Calculations on Pb3IrLa5 in P6_3/mcm with r²SCAN yield a volume of 32.8 Å³ per atom.
With r²SCAN, we obtain for NH4MnAs3S6 in R3 a spin polarisation of a current along its best direction of 0.0 %, a largest altermagnetic splitting of 0.00 eV and a mean altermagnetic splitting of 0.000 eV.
With r2SCAN+rVV10, we obtain for Ca3CN2Te2 in C2/m a volume of 22.7 Å³ per atom.
Calculations on NaSrBiO3 in Cc with HSE yield a calculated band gap of 3.61 eV.
With r2SCAN+U, we obtain for Ca3LaMn3O9 in P1 a net moment of 0.00 μB per atom.
Calculations on Ag3CsSe2 in C2/m with a fit to the RPA's screening (on r2SCAN's bands) yield an inverse range of the screening of 1.25 Å⁻¹.
With r2SCAN+rVV10, we obtain for Zr2IBr2Cl3 in Amm2 a calculated band gap of 0.36 eV.
Calculations on Sn4PdK4 in C2/c with GGA-PBE yield a density of 3.74 g/cm³, an energy above competing phases of -29 meV/atom and a cohesive energy of 2.56 eV/atom.
With HSE, we obtain for MgGeAs2 in I-42d a net moment of 0.00 μB per atom.
Calculations on C4O2N4S2 in C2/m with r2SCAN+D4 yield an energy of formation of 0.01 eV per atom.
With r²SCAN, we obtain for AuCsAs in Cmce a volume of 33.5 Å³ per atom.
With r²SCAN, we obtain for AgBiI4 in P2/m an electronic permittivity by r2SCAN of 6.95.
Calculations on Ta2VO4 in Pnnm with r²SCAN yield a volume of 11.4 Å³ per atom.
With HSE, we obtain for RhTeI in C2/m a calculated least direct gap of 1.31 eV.
Calculations on ZrAg2Tl2Te4 in C222 with HSE yield a calculated band gap of 1.47 eV.
Calculations on GdO(OH) in P4/nmm with r²SCAN yield a net moment of 0.00 μB per atom.
With HSE, we obtain for lutetium oxysulfide in P-3m1 a volume of 15.5 Å³ per atom.
With GGA-PBE, we obtain for CrTlS2 in Cm a calculated band gap of 0.19 eV.
With HSEsol, we obtain for Sr2ZnO2Br2 in P21/m a calculated least direct gap of 3.90 eV, a density of 4.12 g/cm³ and an energy above competing phases of 142 meV/atom.
With r²SCAN, we obtain for Os2CsP2 in I4/mmm an energy of formation of -0.47 eV per atom.
With GGA-PBE, we obtain for ZrNa2I6 in Fd-3m an energy of formation of -1.06 eV per atom.
With HSE, we obtain for SnMgK2S4 in I-4 a calculated band gap of 3.59 eV.
With GGA-PBE, we obtain for RuYGe in P4/nmm a calculated band gap of 0.00 eV.
Calculations on Ni3Ca2O6 in C2/m with r²SCAN yield a density of 4.83 g/cm³, an energy above competing phases of 78 meV/atom and a cohesive energy of 5.02 eV/atom.